Simulation summary

formula, space group, functional, G_H [GPa], E_VRH [GPa], elastic stiffness constant C11 [GPa], elastic stiffness constant C12 [GPa], elastic stiffness constant C13 [GPa], elastic stiffness constant C33 [GPa]
tetragonal Ba₂Cu₂STeF₂, #99, PET-MAD-S 1.6 (machine-learned potential), 24.10, 63.37, 103.8, 28.20, 43.32, 76.40